{"formula": "hydroxylated α-Al2O3(0001), with 15.3 bridging OH per nm²", "case": "reaction O-H* + (O)2SiCl2* → (O)3SiCl* + HCl (later ligand exchange; following O-H* + SiCl4 → O-SiCl3* + HCl and then O-H* + O-SiCl3* → (O)2SiCl2* + HCl; the grafted Si is bonded to two O of the surface), 1.37 nm² cell", "xc": "r2SCAN+rVV10", "remark": "this method missed its lab check on barriers", "activation barrier [eV]": 0.42, "reverse barrier (from the adsorbed products) [eV]": 0.23, "overall barrier (largest rise from any state to a later one, desorption included) [eV]": 0.67}
{"formula": "clean Ir(111)", "case": "reaction F* + SiMe3* → SiMe3F (ligand's removal by a reducing agent's fragment; following SiMe3F → SiMe3* + F*; the grafted Si is bonded to one Ir of the surface), A = 1.02 nm² per surface cell", "xc": "RPBE//r2SCAN+rVV10", "remark": "not checked against measurements", "activation barrier [eV]": 0.66}
{"formula": "Si(111):H (one H per top-layer Si)", "case": "reaction Si-H* + Ta(NMe2)5 → Si-Ta(NMe2)4* + HNMe2 (ligand exchange on a hydrogen-ended surface), in-plane supercell area of 1.15 nm²", "xc": "rev-vdW-DF2//r2SCAN+rVV10", "remark": "not checked against measurements; a higher saddle may lie on the way", "activation barrier (from the adsorbed state) [eV]": 1.20, "transition-state energy (relative to the separated reactants) [eV]": 0.56, "reverse barrier (largest rise from a minimum to a saddle) [eV]": 0.54, "overall barrier (largest rise from any state to a later one, desorption included) [eV]": 1.20}
{"formula": "LiF(100)", "case": "ligand transfer F* + Zn(acac)2 → acac* + ZnF(acac), which hands acac to a top Li atom (originally bonded to 5 F), surface area of 1.18 nm² per cell", "xc": "ωB97M-V//r2SCAN+rVV10", "remark": "r2SCAN+rVV10 missed its lab check on barriers; a higher saddle may lie on the way; crowded by its periodic images; no saddle was found; the ligand ends on another atom", "activation barrier (from the adsorbed state) [eV]": 2.72, "overall barrier (largest rise from any state to a later one, desorption included) [eV]": 2.72}
{"formula": "otherwise clean (110)-oriented GaAs surface", "case": "reaction H* + H* → H2(g) (recombinative desorption) at two bonded surface atoms (Ga-H and Sb-H), A = 1.35 nm² per surface cell", "xc": "RPBE//r2SCAN+rVV10", "remark": "r2SCAN+rVV10 missed its lab check on barriers", "activation barrier [eV]": 0.96, "reverse barrier (from the adsorbed products) [eV]": 1.33}
{"formula": "bare (0001) surface of α-quartz SiO₂, capped by siloxane (Si–O–Si) bridges", "case": "etch step (*O)3SiF + HF(g) → (*O)2SiF2 + *OH (HF breaking the Si-O back bond; once the site has reacted with 1 HF), simulation cell of 1.44 nm²", "xc": "rev-vdW-DF2//r2SCAN+rVV10", "remark": "r2SCAN+rVV10 missed its lab check on barriers", "activation barrier (from the adsorbed state) [eV]": 1.11, "transition-state energy (relative to the separated reactants) [eV]": 0.81, "reverse barrier [eV]": 0.63}
{"formula": "hydroxylated rutile SnO₂(110) with 4.7 terminal OH and 4.7 μ-OH per nm²", "case": "reaction O-SnMe3* + H2O → O-SnMe2(OH)* + CH4 (co-reactant's ligand exchange; following O-H* + SnMe4 → O-SnMe3* + CH4; the grafted Sn is bonded to one O of the surface), A = 1.29 nm² per surface cell", "xc": "rev-vdW-DF2//r2SCAN+rVV10", "remark": "r2SCAN+rVV10 missed its lab check on barriers; other bonds change too; sensitive to the slab's thickness", "activation barrier (from the adsorbed state) [eV]": 1.52, "transition-state energy (relative to the separated reactants) [eV]": 0.82, "reverse barrier (from the adsorbed products) [eV]": 1.92}
{"formula": "β-Si₃N₄(0001) terminated with 6.0 NH₂ and 6.0 NH groups per nm²", "case": "reaction N-H* + ZnMe2 → N-ZnMe* + CH4 (first ligand exchange), in-plane supercell area of 1.50 nm²", "xc": "r2SCAN+rVV10", "remark": "this method missed its lab check on barriers", "activation barrier (from the adsorbed state) [eV]": 1.27, "transition-state energy (relative to the separated reactants) [eV]": 0.67, "reverse barrier (from the adsorbed products) [eV]": 1.67, "overall barrier (largest rise from any state to a later one, desorption included) [eV]": 1.27}
{"formula": "InGaZnO₄ in the amorphous state", "case": "reaction Zn-O + NH3 → Zn-NH2 + H-O of one molecule with one Zn-O bond, at one 1.95 Å bond picked for a low transition state and for a low product, with the attacked Zn bonded to 4 O, and the leaving O to 2 Zn, 1 Ga and 1 In at angles of 90°, 104° and 157° to the bond", "xc": "PBE0-D3(BJ) on r2SCAN+rVV10 geometries", "remark": "barely checked against measurements; a learned potential made the glass; other bonds change too; probably about 0.2 eV too low, to judge by coupled cluster on molecules; the search is unsure in glasses with a metal; includes the molecule's move from another atom, where it may react more easily; the attacked bond doesn't fully break; a higher saddle may lie on the way", "activation barrier (from the molecule's lowest state beside the bond) [eV]": 0.91}
{"formula": "hydrogen-terminated germanium (110) with one Ge-H bond per top-layer atom", "case": "etch step (*Ge)(*GeH)2Ge(OCH3) + H2O(g) → (*Ge)(*GeH)Ge(OCH3)(OH) + *GeH2 (H2O breaking the Ge-Ge chain bond), simulation cell of 1.36 nm²", "xc": "rev-vdW-DF2//r2SCAN+rVV10", "remark": "r2SCAN+rVV10 missed its lab check on barriers", "activation barrier (from the adsorbed state) [eV]": 1.99, "transition-state energy (relative to the separated reactants) [eV]": 1.74, "reverse barrier [eV]": 0.76, "overall barrier (largest rise from any state to a later one) [eV]": 1.99}
{"formula": "Si0.5Ge0.5(100)-(2×1), with one Cl on each dimer atom", "case": "etch step (*Ge)(*Si)(*SiCl)GeCl + H(g) → (*Si)(*SiCl)GeHCl + *Ge• (H• breaking the Ge-Ge back bond), at a site with one Ge that starts bonded to Cl at 2.16, Si at 2.40, Si at 2.47 and Ge at 2.44 Å, whose 2.44 Å bond breaks, 1.22 nm² cell", "xc": "r2SCAN+rVV10", "remark": "this method missed its lab check on barriers; for an etchant aimed at that atom, though a free one may go elsewhere; no saddle was found; one random arrangement of the alloy; semilocal DFT tends to lower or remove radicals' barriers", "activation barrier (from the start of the path) [eV]": 0.00}
{"formula": "amorphous Si₂N₂O with NH₂, OH and NH surface densities of 1.7, 3.4 and 3.4 nm⁻², respectively", "case": "etch step (*N)(*O)2Si(NH2) + HF(g) + HF(g) → (*O)2SiF(NH2) + *NH + HF(g) (HF breaking the Si-N back bond, with a second HF as the proton's relay), cleavage of the 1.72 Å bond of the Si initially coordinated by O at 1.63 and 1.64 Å and N at 1.71 and 1.72 Å, cell area 1.18 nm²", "xc": "HSE06-D3(BJ)//r2SCAN+rVV10", "remark": "r2SCAN+rVV10 missed its lab check on barriers; a higher saddle may lie on the way; its edge-sharing tetrahedra may be unusually reactive; one patch of a glass that a learned potential made; one site of one small amorphous model; the saddle covers only part of the step; the surface is metastable, as it has a lower form", "activation barrier (from the adsorbed state) [eV]": 1.11, "transition-state energy (relative to the separated reactants) [eV]": -0.53, "reverse barrier (from an intermediate) [eV]": 0.65, "overall barrier (largest rise from any state to a later one, desorption included) [eV]": 1.21}
{"formula": "4H-SiC(0001) with a single hydrogen atom chemisorbed on each first-layer Si atom", "case": "etch step (*C)3Si• + HCl(g) → (*C)3SiCl + H(g) (the dangling bond taking Cl from HCl), simulation cell of 0.98 nm²", "xc": "HSE06-D3(BJ)//r2SCAN+rVV10 with a CCSD(T) cluster correction", "remark": "this method missed its lab check on barriers; on the hexagonally stacked one of this polytype's two terraces; semilocal DFT tends to lower or remove radicals' barriers", "activation barrier (from the adsorbed state) [eV]": 0.56, "transition-state energy (relative to the separated reactants) [eV]": 0.42, "reverse barrier (from the adsorbed products) [eV]": 0.85, "overall barrier (largest rise from any state to a later one, desorption included) [eV]": 0.56}
{"formula": "bare amorphous HfO2", "case": "etch step *HfF + HF(g) → *HfF-F + H (on 1 O), where F is shared with Hf (HF splitting its H-F bond; once the site has reacted with 1 HF), 1.19 nm² cell", "xc": "HSE06-D3(BJ)//r2SCAN+rVV10", "remark": "not checked against measurements; one patch of a glass that a learned potential made", "activation barrier (from the adsorbed state) [eV]": 0.43, "transition-state energy (relative to the separated reactants) [eV]": -0.09, "reverse barrier [eV]": 0.28}
{"formula": "clean Co(0001)", "case": "reaction TiCl4 → TiCl3* + Cl* (dissociative adsorption), A = 0.84 nm² per surface cell", "xc": "rev-vdW-DF2//r2SCAN+rVV10", "remark": "r2SCAN+rVV10 missed its lab check on barriers", "activation barrier (from the adsorbed state) [eV]": 0.23, "transition-state energy (relative to the separated reactants) [eV]": -2.12, "reverse barrier [eV]": 0.16}
{"formula": "otherwise clean GaP(110)", "case": "reaction AsH2C(CH3)3(g) + CH3* → AsHC(CH3)3* + CH4(g) (exchange with a surface group; the molecule's H atom bonds to the surface group's C atom, and the rest of the molecule stays on the surface) at a surface Ga atom, a neighbouring P bears H, 1.25 nm² cell", "xc": "r2SCAN+rVV10", "remark": "not checked against measurements", "activation barrier (from the adsorbed state) [eV]": 1.67, "transition-state energy (relative to the separated reactants) [eV]": 0.61, "reverse barrier (from the adsorbed products) [eV]": 1.54}
{"formula": "clean Si(001)-2×1", "case": "reaction Ga (second layer) + Si (top layer) → Ga (top layer) + Si (second layer) (direct exchange between the top two layers; the two bonded atoms swap places directly, with no adatom or vacancy to help), 2.36 nm² cell", "xc": "HSE06-D3(BJ)//r2SCAN+rVV10", "remark": "not checked against measurements; a bare dimer is flat rather than buckled in some state; its electronic state is in doubt", "activation barrier (largest rise from a minimum to a saddle) [eV]": 1.46, "reverse barrier (largest rise from a minimum to a saddle) [eV]": 2.03}
{"formula": "bare cubic TaN(100), distorted", "case": "etch step *NH2 + *NH → *N + NH3(g) (NH3 forming from NH2 and a neighbouring NH; once the site has reacted with 3 HCl), surface area of 1.54 nm² per cell", "xc": "RPBE//r2SCAN+rVV10", "remark": "not checked against measurements; a higher saddle may lie on the way; its electronic state is in doubt; other bonds change too; the ideal slab's distortion is peculiar to this cell; the initial surface may have a lower form; the reference surface relaxed to a lower form; the saddle covers only a later part of the step", "activation barrier [eV]": 1.01}
{"formula": "Hf₂Si₂O₅N₂ in the amorphous state", "case": "reaction Si-N + HBr → Si-Br + H-N of one molecule with one Si-N bond, for the bond with the lowest-lying transition state identified", "xc": "r2SCAN on r2SCAN+rVV10 geometries", "remark": "barely checked against measurements; a learned potential made the glass; probably about 0.2 eV too low, to judge by coupled cluster on molecules; the search is unsure in glasses with a metal; the molecule may have easier ways to react; the attacked bond doesn't fully break; a higher saddle may lie on the way; includes the molecule's move from another atom, where it may react more easily", "activation barrier (from the molecule's lowest state beside the bond) [eV]": 0.41}
{"formula": "InN (0001) surface, 2×2, In adatoms, otherwise adsorbate-free", "case": "reaction GeH4(g) → GeH3* + H* (dissociative adsorption; GeH3 goes to the In rest atom and H to the In adatom) at an adatom and the nearest rest atom (bare In and bare In), A = 1.30 nm² per surface cell", "xc": "rev-vdW-DF2//r2SCAN+rVV10", "remark": "r2SCAN+rVV10 missed its lab check on barriers; its electronic state is in doubt; the path was followed in a higher electronic state; the surface has already gained unpaired spins", "activation barrier (from the adsorbed state) [eV]": 0.55, "overall barrier (largest rise from any state to a later one) [eV]": 0.55}
{"formula": "hydroxylated bixbyite In2O3(111), with 3.4 bridging OH per nm²", "case": "reaction O-H* + Ta(NMe2)5 → O-Ta(NMe2)4* + HNMe2 (first ligand exchange), 1.78 nm² cell", "xc": "RPBE//r2SCAN+rVV10", "remark": "r2SCAN+rVV10 missed its lab check on barriers; a barrierless path may exist", "activation barrier (from the adsorbed state) [eV]": 0.35, "transition-state energy (relative to the separated reactants) [eV]": 1.24}
{"formula": "hydroxylated hexagonal La2O3(0001), with 10.0 OH per nm²", "case": "reaction O-AlEt2* + H2O → O-AlEt(OH)* + C2H6 (co-reactant's ligand exchange; following O-H* + AlEt3 → O-AlEt2* + C2H6; the grafted Al is bonded to one O and one OH of the surface), 1.20 nm² cell", "xc": "r2SCAN+rVV10", "remark": "this method missed its lab check on barriers; a higher saddle may lie on the way; the barrier may be largely the molecule's release from another site; the saddle covers only a later part of the step", "activation barrier (from the adsorbed state) [eV]": 1.09, "transition-state energy (relative to the separated reactants) [eV]": 0.28}
{"formula": "fluorinated monoclinic ZrO2(-111), with 18.0 F per nm²", "case": "ligand transfer F* + Zn(C2H5)2 → C2H5* + ZnF(C2H5), which hands C2H5 to a top Zr atom (originally bonded to 5 F and 3 O), 1.33 nm² cell", "xc": "HSE06-D3(BJ)//r2SCAN+rVV10", "remark": "r2SCAN+rVV10 missed its lab check on barriers; the starting site has a lower form; the surface is metastable, as it has a lower form", "activation barrier (from the adsorbed state) [eV]": 0.80, "transition-state energy (relative to the separated reactants) [eV]": 0.15, "reverse barrier (from the adsorbed products) [eV]": 0.28, "overall barrier (largest rise from any state to a later one, desorption included) [eV]": 1.54}
{"formula": "otherwise hydrogen-covered germanium (001)-(2×1) surface", "case": "reaction I* + H* → HI(g) (recombinative desorption) at facing atoms of two dimer rows (Ge-I and Sn-H), A = 2.56 nm² per surface cell", "xc": "r2SCAN+rVV10", "remark": "this method missed its lab check on barriers; a spin crossing wasn't calculated; its electronic state is in doubt; no saddle was found", "activation barrier [eV]": 2.38, "overall barrier (largest rise from any state to a later one, desorption included) [eV]": 2.38}
{"formula": "otherwise adsorbate-free InP(001) in the 2×4 mixed-dimer structure", "case": "reaction H2(g) + Cl* → H* + HCl(g) (exchange with a surface group; the molecule's H atom bonds to the surface group's Cl atom, and the rest of the molecule stays on the surface) at a surface In atom, with an H-terminated P neighbour, 2.77 nm² supercell", "xc": "HSE06-D3(BJ)//r2SCAN+rVV10", "remark": "not checked against measurements", "activation barrier (from the adsorbed state) [eV]": 1.43, "transition-state energy (relative to the separated reactants) [eV]": 1.33, "reverse barrier (from the adsorbed products) [eV]": 0.43, "overall barrier (largest rise from any state to a later one, desorption included) [eV]": 1.43}
{"formula": "bare tetragonal W2N(001), of the β-Mo2N type", "case": "etch step XeF2(g) → F (on 1 W) + XeF (near the surface, with no covalent bond to it) (XeF2 breaking its Xe-F bond), surface area of 1.46 nm² per cell", "xc": "r2SCAN+rVV10", "remark": "not checked against measurements; no saddle was found; the surface is metastable, as it has a lower form", "activation barrier (from the start of the path) [eV]": 0.00}
{"formula": "TiN(100) clean surface", "case": "reaction InMe2* → InMe* + Me* (further dissociation; following InMe3 → InMe2* + Me*; the grafted In is bonded to one N of the surface), A = 1.16 nm² per surface cell", "xc": "rev-vdW-DF2//r2SCAN+rVV10", "remark": "not checked against measurements; its electronic state is in doubt; the reference surface relaxed to a lower form", "activation barrier [eV]": 0.09, "reverse barrier [eV]": 0.08}
{"formula": "clean Ta(110)", "case": "reaction Mo(CO)6 → Mo(CO)5* + CO* (dissociative adsorption), A = 1.23 nm² per surface cell", "xc": "RPBE//r2SCAN+rVV10", "remark": "r2SCAN+rVV10 missed its lab check on barriers; a higher saddle may lie on the way; the saddle covers only a later part of the step; the saddle may be that of another motion", "activation barrier (from the adsorbed state) [eV]": 1.41, "transition-state energy (relative to the separated reactants) [eV]": -4.22}
{"formula": "fivefold site on the (100) surface of ScF₃", "case": "ligand transfer F* + GaCl3 → Cl* + GaFCl2, which hands Cl to a top Sc atom (originally bonded to 5 F), surface area of 1.62 nm² per cell", "xc": "r2SCAN+rVV10", "remark": "this method missed its lab check on barriers; no saddle was found", "activation barrier (from the adsorbed state) [eV]": 2.61}
{"formula": "amorphous Ta2O5 with 4.7 OH per nm²", "case": "etch step *Ta + *OH + HBr(g) → *Ta-Br + H2O(g) (HBr turning OH into H2O), at a site with one Ta that starts bonded to O at 1.86, O at 1.90, O at 1.93, O at 1.97, O at 2.16 and O at 2.17 Å, 1.27 nm² cell", "xc": "RPBE//r2SCAN+rVV10", "remark": "not checked against measurements; a barrierless path may exist; a higher saddle may lie on the way; one patch of a glass that a learned potential made; the saddle covers only a later part of the step; the surface is metastable, as it has a lower form", "activation barrier (from the start of the path) [eV]": 0.27, "transition-state energy (relative to the separated reactants) [eV]": -0.08}
{"formula": "clean β2(2×4)-reconstructed InAs(001)", "case": "reaction H2S(g) → SH* + H* (dissociative adsorption; SH goes to the In atom and H to the As atom) at a threefold atom at the trench's edge and the dimer atom that it bears (bare In and bare As), A = 2.96 nm² per surface cell", "xc": "RPBE//r2SCAN+rVV10", "remark": "r2SCAN+rVV10 missed its lab check on barriers", "activation barrier (from the adsorbed state) [eV]": 0.62, "transition-state energy (relative to the separated reactants) [eV]": 0.47, "reverse barrier [eV]": 0.80}